DFT results

| Crystal | Symmetry | Case | Method | Calculated band gap [eV] |
|---|---|---|---|---|
| Br3Pb | C2/m | +1.12% shear strain between [100] and [010] | GW (G₀W₀@HSE06) | 3.73 |
| GaMoNi | Imma | - | r2SCAN meta-GGA | 0.00 |